Calculated properties

Task: estimate the LAK + defect scattering theory result for the Ti_Si defect in orthorhombic titanium disilicide in Cmcm (the 4c Si site whose nearest neighbor is Si at 2.51 Å) (remark: not checked against measurements).
Answer: orientationally averaged specific residual resistivity (dilute limit) 72.6 μΩ cm per at.%

Q: What does r2SCAN+rVV10 give for a free-standing (001) slab of polar orthorhombic (Pca21) Hf₀.₅Zr₀.₅O₂ with 12 cation layers (polar axis c, Hf and Zr in alternate planes, bare, faces named by its polarization as cut) (remark: not checked against measurements; the film left that phase as it relaxed, and what it became depends on the search)?
A: The average cation Bader charge in cation layer 7 (counted from the positive polar surface) is 2.66 e, the average cation Bader charge in cation layer 8 (counted from the positive polar surface) is 2.66 e, the average cation Bader charge in cation layer 9 (counted from the positive polar surface) is 2.66 e, the average cation Bader charge in cation layer 10 (counted from the positive polar surface) is 2.66 e, the average cation Bader charge in cation layer 11 (counted from the positive polar surface) is 2.66 e and the average cation Bader charge in cation layer 12 (counted from the positive polar surface) is 2.59 e.

Task: estimate the r2SCAN+rVV10 result for a C atom (bonded to 2 H, N and C; one of 2 alike) of gaseous bis(1-dimethylamino-2-propoxo)nickel (Ni(dmap)2) (isolated molecule).
Answer: length of the shortest carbon–hydrogen bond 1.09 Å, maximum bond distance r_max(C–H) 1.10 Å, C–N bond length 1.49 Å and length of the C–C bond 1.52 Å

Task: estimate the detailed balance with unit sticking on rev-vdW-DF2 result for AlCl2F adsorbed on Al-terminated γ-TiAl(110) (remark: this method missed its lab check on binding energies).
Answer: log10 of the desorption rate constant in s⁻¹ at 200 °C -4.7, log10 of the desorption rate constant in s⁻¹ at 300 °C -1.0 and log10 of the desorption rate constant in s⁻¹ at 400 °C 1.7

Q: What does r2SCAN+rVV10 give for Ca/Zr co-substituted wurtzite Al₀.₇₅Sc₀.₂₅N with cation-site fractions of 2.08% Ca and 2.08% Zr (stress-free, one quasi-random Al34Sc12ZrCaN48 cell) (remark: this method missed its lab check)?
A: The electromechanical coupling coefficient k_t² is 15.6 %.

Q: What does HSE06 on r2SCAN geometries give for a Zn atom (bonded to 5 O; 3.06 Å from the defect) at an O vacancy holding one H (charge +1; as H on metal; the missing O was bonded to 2 Ga and 2 Zn; nearest metals Ga at 1.8 Å, Ga at 2.3 Å, Zn at 2.3 Å, Zn at 2.5 Å and Zn at 3.2 Å) in amorphous oxide with a metal composition of In:Ga:Zn = 1:3:6 (remark: such values missed their lab check; a learned potential made the glass)?
A: The ⁶⁷Zn C_Q is 22.1 MHz.

Q: What does PW6B95-D3(BJ)//ωB97X-D3(BJ) give for the gas-phase oxidative addition W(CO)5 + NH3 → WH(NH2)(CO)5 (remark: the same calculation in ωB97M-V missed its lab check on transition metals' reaction enthalpies)?
A: The enthalpy change of the reaction at 298 K is 15.6 kJ mol⁻¹.

Q: What does PW6B95-D3(BJ)//ωB97X-D3(BJ) give for the prereaction complex for gas-phase formation of Ni(CH₃O)Cl and HCl from NiCl₂ and CH₃OH by protonolysis (triplet) (remark: not checked against measurements)?
A: The H_rel (298 K, separated reactants as zero) is -87.4 kJ mol⁻¹.

Task: estimate the r2SCAN+rVV10 with PBEsol's Born charges and ε∞ result for perovskite SrTiO3 with 2 interstitial H and 1 Sr vacancy in 4 formula units (lowest arrangement found, stress-free, space group Cm, pseudocubic axes a ≤ b ≤ c, single domain at 0 K and fixed strain) (remark: this method missed its lab check; functionals disagree over twofold along one direction; the cell is polar, so this may be a frozen ferroelectric's response; omits the quantum motion that keeps real SrTiO3 non-polar).
Answer: smallest principal value of the zero-frequency dielectric tensor 28.1, middle eigenvalue of ε_static 30.3 and largest principal zero-frequency dielectric constant 112

Q: What does r2SCAN+rVV10//rev-vdW-DF2 give for the CCHCHC(C)CHC/Rh(211) adsorption system (remark: the same calculation in rev-vdW-DF2 missed its lab check; the slab's lower magnetic state isn't used)?
A: The energy of formation from CH₄(g) and H₂(g) is 7.54 eV.

Task: estimate the HSE06 hybrid DFT result for a Ge dangling bond (backed by three Ge) with added F near the interface of HfO2 on Ge(001) (0.6 Å into the Ge from interface 2, the lower (001) face of Ge against HfO2) (remark: one site in one model; the site was built around H, so may be tight; a lower structure may be missing; the passivant also bonds to other atoms; not checked against measurements).
Answer: energy required to remove the F atom to a free neutral atom at fixed defect charge 0 4.84 eV, binding energy relative to an isolated F atom with the Fermi level at the Ge valence band maximum (positive = bound) 4.80 eV, E_bind (isolated F atom reference, EF = EV + Eg/2 of Ge, > 0 if bound) 4.47 eV and Eb vs. free F atom (EF = EC of Ge, positive if bound) 4.14 eV

Q: What does harmonic transition-state theory on RPBE//rev-vdW-DF2 give for the dissociation of adsorbed P2 to 2 adsorbed P atoms on the Si termination of PtSi(011) (cell with b < a < c)?
A: The base-10 logarithm of the forward reaction rate constant in s⁻¹ at 200 °C is 4.7, the base-10 logarithm of the forward reaction rate constant in s⁻¹ at 300 °C is 6.2, the base-10 logarithm of the forward reaction rate constant in s⁻¹ at 400 °C is 7.2 and the common logarithm of the rate constant of the back reaction in s⁻¹ per site, at 300 °C and unit coverages is 13.0.

Task: estimate the r2SCAN-D4//ωB97X-D3(BJ) result for the gas-phase dissociation n-Si4H10 → Si2H5 + Si2H5 (parent molecule: tetrasilane) (remark: not checked against measurements).
Answer: BDE at 0 K 2.92 eV

Task: estimate the ωB97M-V//ωB97X-D3(BJ) result for the gas-phase dissociative electron attachment e⁻ + HfCpCl3 → HfCpCl2 + Cl⁻ (remark: not checked against measurements).
Answer: thermodynamic threshold energy at 0 K 1.47 eV

Task: estimate the HSE06 hybrid DFT result for the Cu_Si defect in diamond cubic silicon in Fd3̄m (charge 0, spin 1/2, about Cs symmetry, nucleus: Si with 3 Si at 2.32 to 2.39 Å and 1 Cu at 2.33 Å, 3.67 Å from the atom with the most spin) (remark: not the lowest state that a search found; not HSE06's ground state; may be spin-contaminated; sensitive to the k-mesh).
Answer: spin-up minus spin-down electron count in the atom's Voronoi cell -0.141 electrons, PAW-sphere s spin population of the atom -0.012 electrons, p-projected spin magnetization within the atom's PAW sphere -0.064 electrons and integrated d spin density inside the atomic PAW sphere 0.004 electrons

Task: estimate the r2SCAN meta-GGA result for rhombohedral intermetallic La₃Pd₄ in R3̄ (r2SCAN structure).
Answer: product of bulk resistivity and electron mean free path for current along a, with constant mean free path 34.3 ×10⁻¹⁶ Ω m², (ρ₀λ)_c, constant mean free path 16.7 ×10⁻¹⁶ Ω m² and resistivity-mean free path product ρλ in the constant-λ approximation (from the orientationally averaged conductivity) 25.3 ×10⁻¹⁶ Ω m²

Task: estimate the ωB97M-V//ωB97X-D3(BJ) result for gaseous GaH(OH)2 (name: hydridodihydroxogallium) (remark: not checked against measurements).
Answer: IP_vert 11.40 eV, ionization energy (adiabatic) 10.54 eV, adiabatic electron affinity (EA_a) 0.23 eV and first VDE of the corresponding monoanion 1.30 eV

Task: estimate the r2SCAN-D4//ωB97X-D3(BJ) result for the gas-phase dissociative ionization e⁻ + W(iPr)Cl5 → WCl5⁺ + iPr + 2 e⁻ (remark: not checked against measurements).
Answer: thermodynamic threshold energy at 0 K 9.10 eV

Task: estimate the HSE06-D3(BJ)//r2SCAN+rVV10 result for the etch step *Ga + *OH + HF(g) → *Ga-F + H2O(g) (HF turning OH into H2O) on hydroxylated β-Ga2O3(010), with 5.8 terminal OH and 5.8 bridging OH per nm² (1.37 nm² cell) (remark: not checked against measurements; a better way to the gas may need less).
Answer: overall Ea (max. rise from any state to a later one, incl. desorption) 1.04 eV

Q: What does r2SCAN with HSE06 band edges give for interstitial F in B-Ta2O5 in C2/c (remark: a lower state may be missing)?
A: The lowest stable net charge is -1 e.

Task: estimate the optB88-vdW//rev-vdW-DF2 result for the step in which adsorbed CH₃N(CH₂)CH₃ and adsorbed O react to give adsorbed CH₃N(CH)CH₃ and adsorbed OH on Ru(0001) (remark: the same calculation in rev-vdW-DF2 missed its lab check).
Answer: barrier height from the separately adsorbed reactants 1.52 eV

Q: What does B2GP-PLYP-D3(BJ)//ωB97X-D3(BJ) give for the gas-phase dissociative ionization e⁻ + SiF3(Me-amd) → SiF3 + Me-amd⁺ (rearranged) + 2 e⁻ (Me-amd: N,N'-dimethylacetamidinato) (remark: not checked against measurements)?
A: The thermodynamic threshold energy at 0 K is 12.87 eV.

Q: What does B3LYP-D4/C-PCM with no outer waters give for aqueous [Sb(H2PO4)(OH)2(H2O)2] (roughly square pyramidal, singlet, ligand bound by 1 phosphoryl O, protonated at phosphoryl O ×2; ligand, in any protonation state: phosphate)?
A: The O–H bond length for the most positively charged H is 0.972 Å, the vibrational zero-point energy is 294.6 kJ mol⁻¹ and the Sb coordination number is 5.

Q: What does DFT (PBEsol) give for tetragonal calcium palladium phosphide CaPd₂P₂ in I4/mmm (r2SCAN structure)?
A: The product of bulk resistivity and electron mean free path for current along a, with constant mean free path is 16.2 ×10⁻¹⁶ Ω m², the (ρ₀λ)_c, constant mean free path is 9.54 ×10⁻¹⁶ Ω m² and the resistivity-mean free path product ρλ in the constant-λ approximation (from the orientationally averaged conductivity) is 13.1 ×10⁻¹⁶ Ω m².

Task: estimate the binary-encounter-Bethe (BEB) theory on Hartree-Fock orbitals with an ωB97M-V threshold result for gaseous Zr(OEt)4 (name: tetraethoxozirconium) (remark: not checked against measurements; Hartree-Fock's electronic state may differ from DFT's).
Answer: total cross section for ionization by electron impact at 10 eV 0.160 Å², total cross section for ionization by electron impact at 12 eV 0.876 Å², total cross section for ionization by electron impact at 15 eV 3.19 Å², total cross section for ionization by electron impact at 20 eV 9.49 Å², total cross section for ionization by electron impact at 30 eV 19.6 Å² and total cross section for ionization by electron impact at 50 eV 28.8 Å²

Task: estimate the LC-ωPBE-D3(BJ)/SMD//B3LYP-D4 result for the aqueous cleavage of the Si-O bond of Si(OH)3-OSi(OH)F2 (a cluster model of SiO2) by HF with H3O⁺ (3 further explicit waters, etchant at 1 mol/L, its parts already together, associative path) (remark: this method missed its lab check).
Answer: ΔG‡(25 °C, largest rise from reactants or any earlier minimum) 62.3 kJ mol⁻¹ and base-10 logarithm of the per-bond Eyring rate in s⁻¹ at 25 °C and a pre-associated etchant concentration of 1 mol L⁻¹ 1.9

Task: estimate the rev-vdW-DF2 result for H at a subsurface interstitial site of the Ni/Si-terminated NiSi(010) surface (axes b < a < c, 1.7 H atoms/nm², most stable site 2.15 to 4.3 Å deep) (remark: this method missed its lab check on pure metals).
Answer: absorption energy of H relative to ½ H₂(g) (negative = exothermic) 0.93 eV and ΔE relative to on-surface H 1.34 eV

Q: What does harmonic transition-state theory on RPBE//rev-vdW-DF2 give for SiI₃ transfer from adsorbed cyclo[C(CH₂CH₃)(SiI₃)CHCHCHCH] to the Si-terminated IrSi(011) surface (axes b < a < c) to leave adsorbed EtCp?
A: The base-10 logarithm of the forward reaction rate constant in s⁻¹ at 200 °C is 1.6, the base-10 logarithm of the forward reaction rate constant in s⁻¹ at 300 °C is 3.9, the base-10 logarithm of the forward reaction rate constant in s⁻¹ at 400 °C is 5.5, the common logarithm of the rate constant of the back reaction in s⁻¹ per site, at 300 °C and unit coverages is -8.7 and the log10 of the probability of reaction per surface impingement from the gas at 300 °C is -16.5.

Task: estimate the r2SCAN meta-GGA result for antipolar orthorhombic (Pbca) ZrO2 (clamped to the polar phase's (111) plane at -2% biaxial strain, in its own lowest orientation) (remark: not checked against measurements).
Answer: computed energy gap 4.39 eV

Task: estimate the DFT (PBEsol) result for sphalerite-type AlN with Zn and Zr occupying 25% and 25% of the cation sublattice, respectively (stress-free, one quasi-random Al24Zn12Zr12N48 cell) (remark: not checked against measurements).
Answer: ΔE vs. wurtzite (B4) 56.7 meV per formula unit

Task: estimate the transition-state theory on HSE06-D3(BJ)//r2SCAN+rVV10 (no better than guessing on published processes) result for the initial uptake of bis(ethylcyclopentadienyl)ruthenium after the inhibitor butylphosphonic acid (100 Pa; a layer with a one-molecule gap in each cell wherever it stays, which leaves SiOCH with none) on Cu2O(100) with 5.6 bridging OH per nm² (a model of copper's native oxide) versus methylated amorphous SiO2 (a model of SiOCH), with 2.8 Si-CH3 and 1.4 OH per nm² (precursor at 10 Pa) (remark: r2SCAN+rVV10 missed its lab check on sticking probabilities; first steps on ideal surfaces, not a film's selectivity; one patch of a glass that a learned potential made; the limits are for a further step that takes 1 s or no time; the slab may have a lower form; this approach missed its lab check on selectivity; uptake on SiOCH may be too high; uptake on oxidised Cu is rough).
Answer: lower limit of log10(uptake rate on oxidized Cu / uptake rate on SiOCH) at 150 °C -20.3 and upper bound on log10(rox-Cu/r_SiOCH) at 150 °C -17.0

Q: What does r2SCAN meta-GGA give for an O atom (bonded to 3 In and 1 Zn; 3.51 Å from the defect) at interstitial H (charge -1; as a hydroxyl; nearest metals Zn at 2.4 Å, Zn at 2.5 Å, In at 2.5 Å, In at 2.9 Å and In at 3.3 Å) in amorphous oxide with a metal composition of In:Ga:Zn = 5:1:3 (remark: not checked against measurements; a learned potential made the glass; it may ionize in a larger cell; metals trap two of the electrons, and in HSE06 such forms are almost never as stable as charge +1; includes a lasting rearrangement of the glass; without the cell's charged background, about 0.2 eV higher per unit of positive charge; with the core hole its sign may differ)?
A: The ΔEB(O 1s, initial state) with respect to the pristine-film O average is 0.81 eV and the change in the atom's initial-state O 1s binding energy on introducing the defect is 0.33 eV.